First-principles data

r2SCAN+rVV10 run on tetragonal ZnCdPbO3 (P4mm, #99), at 1.5 GPa finished: density of states within about 0.4 eV of the Fermi level = 0.042 states/eV per atom
PET-OMAD-S (machine-learned potential) run on W2Mo3 (C2/m), +2% uniaxial strain along [001] finished: energy relative to the unstrained cell = 4.678 meV/atom, uniaxial stress, positive in tension = 4.653 GPa
SevenNet-l3i5 (machine-learned potential) run on hexagonal ordered Sn0.5Si0.5C (P6_3mc, #186) finished: volume = 13 Å³ per atom
MACE-MPA-0 (machine-learned potential) run on cubic Ba2ScTaO6 (Fm-3m, #225) finished: volume = 14 Å³ per atom
DFT-PBE run on InSe, 2D sheet, under an in-plane biaxial strain of +4.8% finished: electron effective mass = 0.17 electron masses
DFT-PBEsol run on tetragonal Pd3Mg (I4/mmm, #139), fixed Pd3Tl cell finished: density of states within about 0.2 eV of the Fermi level = 0.972 states/eV per atom
DFT (r2SCAN) run on gamma-CuBr (F-43m, #216), ε_[111] = +2%, uniaxial finished: energy relative to the unstrained cell = 1.150 meV/atom, uniaxial stress, positive in tension = 0.871 GPa
DFT (LDA) run on trigonal SnSi5 (P3m1, #156), ε_biax = +1.2% in the (0001) plane finished: energy relative to the unstrained cell = 3.727 meV/atom, mean in-plane stress, positive in tension = 2.256 GPa
DFT (r2SCAN) run on hexagonal LuCo3P2 (P6/mmm, #191), fixed HfCo3P2 cell (remark: doubtful) finished: spin polarisation near the Fermi level = 19.21 %
MACE-MPA-0+D3(BJ) (machine-learned potential) run on Ga4Te2SeS (P3m1) finished: bulk modulus = 31 GPa
DFT-PBEsol run on cubic HfSiO4 (F-43m, #216) finished: calculated smallest direct gap = 4.840 eV
DFT-PBE run on tetragonal Na3VO4 (I-42m, #121), fixed Ag3VO4 cell finished: calculated smallest direct gap = 4.140 eV
DFT-PBEsol run on orthorhombic ordered CdSe0.75Te0.25 (Pmm2, #25) (remark: doubtful) finished: volume = 30 Å³ per atom
r2SCAN+D3(BJ) run on tetragonal Ba2PbSnO6 (P4/mmm, #123), ε_[110] = +1%, uniaxial (remark: doubtful: the average over energy may be far from the value at the Fermi level itself, and can even change the other way) finished: density of states within about 0.2 eV of the Fermi level = 0.188 states/eV per atom
DFT (LDA) run on rhombohedral InGaZnO4 (R3m, #160) finished: volume = 11 Å³ per atom
DFT-PBE run on orthorhombic Al2B3N4P (Imm2, #44), +1.12% [001]/[100] shear strain (remark: doubtful) finished: static dielectric constant = 11